First-principles data

## fluorinated hexagonal wurtzite (P6_3mc) ZnO(10-10) with 11.9 F/nm², reaction Zn(hfac)* + F* + Hhfac(g) → Zn(hfac)2* + HF(g) at a top Zn atom (originally bonded to 4 F and 1 O), 1.34 nm² supercell
HSE06-D3(BJ)//r²SCAN+rVV10 results
remark: not checked against measurements; the surface is metastable, as it has a lower form
ΔE_uptake of the ligand: -0.47 eV

## NiF2(110), reaction NiCl* + F* + SiCl4(g) → NiCl2* + SiFCl3(g) at a top Ni atom (originally bonded to 5 F), 1.20 nm² cell
r²SCAN+rVV10 results
remark: not checked against measurements; a state may be metastable
ΔE_uptake of the ligand: -0.60 eV

## SnF4(001), reaction Sn* + F* + Sn(acac)2(g) → Sn(acac)* + SnF(acac)(g) at a top Sn atom (originally bonded to 6 F), 1.65 nm² supercell
rev-vdW-DF2//r²SCAN+rVV10 results
remark: not checked against measurements
ΔE_uptake of the ligand: -0.80 eV

## Cl-covered monoclinic HfO2(-111), 9.2 Cl atoms/nm², reaction Hf* + PEt3(g) → Hf(PEt3)* at a top Hf atom (originally bonded to 4 O and 3 Cl), 1.31 nm² supercell
RPBE//r²SCAN+rVV10 results
remark: not checked against measurements; a state may be metastable; includes the strain of a crowded layer; may include a rearrangement of the surface
ΔE_uptake of the ligand: -2.13 eV

## adsorbate-free MgO(100), reaction MgCl2* + TMEDA(g) → MgCl2(TMEDA)* (TMEDA = tetramethylethylenediamine) at a top Mg atom (originally bonded to 5 O), 1.41 nm² supercell
RPBE//r²SCAN+rVV10 results
remark: not checked against measurements; a state may be metastable
ΔE_uptake of the ligand: 0.44 eV

## AlN(0001), with three F for every four top Al atoms, reaction AlCl2* + F* + HCl(g) → AlCl3* + HF(g) at a top Al atom (originally bonded to 3 N and 3 F), 1.33 nm² supercell
ωB97M-V//r²SCAN+rVV10 results
remark: not checked against measurements; the polar slab has an unscreened field
ΔE_uptake of the ligand: -0.02 eV

## fluorinated (-111)-oriented slab of monoclinic ZrO2 with 18.0 × 10¹⁴ fluorine atoms per cm², reaction Zr* + F* + C2H6(g) → Zr(C2H5)* + HF(g) at a top Zr atom (originally bonded to already come out onto the surface, 6.4 Å from its site, and has 6 F), 1.33 nm² cell of a rebuilt version of the surface
HSE06-D3(BJ)//r²SCAN+rVV10 results
remark: not checked against measurements; includes a rearrangement of the surface; the surface has many rebuilt forms, and lower ones may exist; the surface is metastable, as it has a lower form
ΔE_uptake of the ligand: 2.42 eV

## fluorinated (-111)-oriented slab of monoclinic ZrO2 with 18.0 × 10¹⁴ fluorine atoms per cm², reaction ZrCl3* + F* + SiCl4(g) → ZrCl4* + SiFCl3(g) at a top Zr atom (originally bonded to already come out onto the surface, 6.4 Å from its site, and has 6 F), 1.33 nm² cell of a rebuilt version of the surface
r²SCAN+rVV10 results
remark: not checked against measurements; a state may be metastable; the surface has many rebuilt forms, and lower ones may exist; the surface is metastable, as it has a lower form
ΔE_uptake of the ligand: -0.04 eV

## YF3(010), reaction Y* + F* + H2(g) → YH* + HF(g) at a top Y atom (originally bonded to 8 F), 1.66 nm² cell
r²SCAN+rVV10 results
remark: not checked against measurements
ΔE_uptake of the ligand: 2.50 eV

## MgCl2(10-14), reaction Mg* + Cl* + C2H6(g) → Mg(C2H5)* + HCl(g) at a top Mg atom (originally bonded to 5 Cl), 1.56 nm² supercell
RPBE//r²SCAN+rVV10 results
remark: not checked against measurements
ΔE_uptake of the ligand: 2.91 eV

## bare anatase TiO2(101), reaction Ti* + HCOOH(g) → Ti(HCOO)* + H* (on O) at a top Ti atom (originally bonded to 5 O), 1.55 nm² cell
r²SCAN+rVV10 results
remark: not checked against measurements
ΔE_uptake of the ligand: -1.42 eV

## NiCl2(10-14), reaction Ni* + Cl* + CH3SH(g) → Ni(SCH3)* + HCl(g) at a top Ni atom (originally bonded to 5 Cl), 1.44 nm² cell
ωB97M-V//r²SCAN+rVV10 results
remark: not checked against measurements
ΔE_uptake of the ligand: 0.16 eV

## fluorinated β-Ga2O3(010), with 11.6 F per nm², reaction GaBr2* + F* + HBr(g) → GaBr3* + HF(g) at a top Ga atom (originally bonded to 3 F and 2 O), 1.37 nm² cell
HSE06-D3(BJ)//r²SCAN+rVV10 results
remark: not checked against measurements; a state may be metastable; the surface is metastable, as it has a lower form
ΔE_uptake of the ligand: 0.01 eV

## amorphous-phase AlF3, reaction AlI2* + F* + SiI4(g) → AlI3* + SiFI3(g) at a top Al atom (originally bonded to 5 F), 1.39 nm² supercell
rev-vdW-DF2//r²SCAN+rVV10 results
remark: not checked against measurements; a state may be metastable; one site of one small amorphous model
ΔE_uptake of the ligand: 0.88 eV

## ZnF2(110), reaction ZnBr* + F* + HBr(g) → ZnBr2* + HF(g) at a top Zn atom (originally bonded to 5 F), 1.65 nm² supercell
r²SCAN+rVV10 results
remark: not checked against measurements
ΔE_uptake of the ligand: -0.36 eV

## amorphous-phase HfF4, reaction HfCl2* + F* + SiCl4(g) → HfCl3* + SiFCl3(g) at a top Hf atom (originally bonded to 6 F), 1.39 nm² supercell
rev-vdW-DF2//r²SCAN+rVV10 results
remark: not checked against measurements; a state may be metastable; one site of one small amorphous model
ΔE_uptake of the ligand: -0.07 eV

## LaCl3(10-10), reaction La* + pyridine(g) → La(py)* (py = pyridine) at a top La atom (originally bonded to 8 Cl), 1.96 nm² supercell
r²SCAN+rVV10 results
remark: not checked against measurements
ΔE_uptake of the ligand: -1.29 eV

## fluorinated bixbyite In2O3(111) with 3.4 F/nm², reaction In(CH3)* + F* + Al(CH3)3(g) → In(CH3)2* + AlF(CH3)2(g) at a top In atom (originally bonded to 3 O and 3 F), 1.78 nm² supercell
rev-vdW-DF2//r²SCAN+rVV10 results
remark: not checked against measurements; a state may be metastable
ΔE_uptake of the ligand: 0.69 eV

## (100) face of β-ZrF4, reaction Zr(OCH3)2* + F* + CH3OH(g) → Zr(OCH3)3* + HF(g) at a top Zr atom (originally bonded to 6 F), 1.54 nm² supercell
r²SCAN+rVV10 results
remark: not checked against measurements; a state may be metastable
ΔE_uptake of the ligand: 0.47 eV

## fluorinated α-Al2O3 (0001) surface with an F coverage of 10.2 nm⁻², reaction Al(acac)2* + F* + Hacac(g) → Al(acac)3* + HF(g) at a top Al atom (originally bonded to 3 F and 3 O), 1.37 nm² cell of a rebuilt version of the surface
rev-vdW-DF2//r²SCAN+rVV10 results
remark: not checked against measurements; a state may be metastable; crowded by its periodic images; the starting site has a lower form; the surface has many rebuilt forms, and lower ones may exist
ΔE_uptake of the ligand: 0.29 eV

## InF3(01-12), reaction In(acac)* + F* + Sn(acac)2(g) → In(acac)2* + SnF(acac)(g) at a top In atom (originally bonded to 6 F), 1.17 nm² cell
ωB97M-V//r²SCAN+rVV10 results
remark: not checked against measurements; a state may be metastable; crowded by its periodic images
ΔE_uptake of the ligand: -0.16 eV

## adsorbate-free Cr2O3(01-12), reaction Cr* + CH3SH(g) → Cr(SCH3)* + H* (on O) at a top Cr atom (originally bonded to 5 O), 1.32 nm² supercell
ωB97M-V//r²SCAN+rVV10 results
remark: not checked against measurements
ΔE_uptake of the ligand: -1.57 eV

## SrF2(111), reaction Sr* + F* + H2(g) → SrH* + HF(g) at a top Sr atom (originally bonded to 7 F), 1.29 nm² supercell
rev-vdW-DF2//r²SCAN+rVV10 results
remark: not checked against measurements
ΔE_uptake of the ligand: 2.44 eV

## amorphous AlOF, reaction Al* + F* + HCl(g) → AlCl* + HF(g) at a top Al atom (originally bonded to 4 F and 2 O), in a rebuilt form of the surface, 1.39 nm² cell
RPBE//r²SCAN+rVV10 results
remark: not checked against measurements; one site of one small amorphous model
ΔE_uptake of the ligand: 0.43 eV

## GaF3(01-12) (6-fold coordinated site), reaction Ga* + F* + Hacac(g) → Ga(acac)* + HF(g) at a top Ga atom (originally bonded to 6 F), 2.01 nm² supercell
HSE06-D3(BJ)//r²SCAN+rVV10 results
remark: not checked against measurements
ΔE_uptake of the ligand: -1.16 eV

## amorphous-phase HfOF2, reaction Hf(CH3)3* + F* + Al(CH3)3(g) → Hf(CH3)4* + AlF(CH3)2(g) at a top Hf atom (originally bonded to 6 F), 1.39 nm² supercell
HSE06-D3(BJ)//r²SCAN+rVV10 results
remark: not checked against measurements; one site of one small amorphous model
ΔE_uptake of the ligand: 0.44 eV

## amorphous SiO2 with 4.1 F/nm², reaction Si* + F* + Si(CH3)3(OCH3)(g) → Si(OCH3)* + SiF(CH3)3(g) at a top Si atom (originally bonded to 3 O and 1 F), 1.45 nm² supercell
ωB97M-V//r²SCAN+rVV10 results
remark: not checked against measurements; one patch of a glass that a learned potential made
ΔE_uptake of the ligand: -0.24 eV

## fluorinated bixbyite Y2O3(111) with 3.1 F/nm², reaction Y* + F* + Sn(acac)2(g) → Y(acac)* + SnF(acac)(g) at a top Y atom (originally bonded to 3 O and 3 F), 1.94 nm² supercell
rev-vdW-DF2//r²SCAN+rVV10 results
remark: not checked against measurements; a state may be metastable
ΔE_uptake of the ligand: 0.10 eV

## bare rutile-phase SnO2(110) slab, reaction Sn(tfac)* + Htfac(g) → Sn(tfac)2* + H* (on O) (tfac = trifluoroacetylacetonate) at a top Sn atom (originally bonded to 5 O), 1.29 nm² supercell
ωB97M-V//r²SCAN+rVV10 results
remark: not checked against measurements; a state may be metastable; crowded by its periodic images; sensitive to the slab's thickness
ΔE_uptake of the ligand: -0.37 eV

## LaF3(0001), reaction LaCl2* + F* + HCl(g) → LaCl3* + HF(g) at a top La atom (originally bonded to 9 F), 1.33 nm² supercell
ωB97M-V//r²SCAN+rVV10 results
remark: not checked against measurements
ΔE_uptake of the ligand: -0.18 eV

## MgF2(110), reaction Mg* + F* + HCl(g) → MgCl* + HF(g) at a top Mg atom (originally bonded to 5 F), 1.58 nm² supercell
RPBE//r²SCAN+rVV10 results
remark: not checked against measurements; a state may be metastable
ΔE_uptake of the ligand: 1.11 eV

## CaF2(111), reaction CaCl* + F* + HCl(g) → CaCl2* + HF(g) at a top Ca atom (originally bonded to 7 F), 1.52 nm² supercell
rev-vdW-DF2//r²SCAN+rVV10 results
remark: not checked against measurements
ΔE_uptake of the ligand: -0.03 eV